N4 Sc3 Ti2 (P-3m1), wavelength: 500, thickness: 10 by r²SCAN → least plasma energy over polarisations 1.92 eV, ratio of the second-greatest to the greatest of the three principal plasma energies 1, width of the clear window above the lowest plasmon 0.00 eV, reflectance at 500 nm 36 %, plasmonic quality −ε1/ε2 at 500 nm 0.32, lightness L* 77
Mo1 Sc1 (P4/nmm) by r²SCAN → energy of formation 0.02 eV per atom
Ga1 P1 S1 Zn1 (R3m) by optB86b-vdW → energy of formation -0.61 eV per atom
Cu2 Se3 Si1 Te1 Zn1(10-1) surface (P1) by r2SCAN+rVV10 → surface energy 0.53 J/m²
Cd1 Mg1 Se2 (P-4m2) by r2SCAN+rVV10 → lattice thermal conductivity along a at 300 K by the Boltzmann equation in r2SCAN 7.22 W/(m K), lattice thermal conductivity along b at 300 K by the Boltzmann equation in r2SCAN 7.22 W/(m K), lattice thermal conductivity along c at 300 K by the Boltzmann equation in r2SCAN 6.01 W/(m K), free path beyond which half of the heat is carried at 300 K by the Boltzmann equation in r2SCAN 71.8 nm, mean lattice thermal conductivity with one isotope of each element at 300 K by the Boltzmann equation in r2SCAN 7.03 W/(m K), share of the heat-carrying phonons' scattering that is by four-phonon collisions at 300 K by the Boltzmann equation in r2SCAN 21.5 %
Hg1 S5 Zn4 (R3m) by HSE → calculated band gap 1.96 eV
Co1 In6 O12 (R-3) by HSE → calculated least direct gap 0.40 eV
Cu1 Ni1 Sc1(011) surface (Cmcm), nonmagnetic calculation by r²SCAN → work function 3.65 eV
As1 Ca1 Cu1(101) surface (Pnma) by r²SCAN → surface energy 0.76 J/m²
Ca1 P1 Sn1 (P4/nmm) by HSE → calculated band gap 0.00 eV
Mg1 O10 V4 (P-1) by Boltzmann equation in r2SCAN+U (remark: without scattering by spins) → ratio of the lattice thermal conductivity in r2SCAN+U at 300 K in the best direction to that in the worst 1.52, lattice thermal conductivity in r2SCAN+U at 300 K in the worst direction 6.98 W/(m K), mean lattice thermal conductivity at 300 K by the Boltzmann equation in r2SCAN+U 9.01 W/(m K)
Ge1 Li2 O3 (Cmc2_1) by DD-RSH-CAM with spin-orbit coupling → calculated excess of the least direct gap over the band gap by DD-RSH-CAM 0.01 eV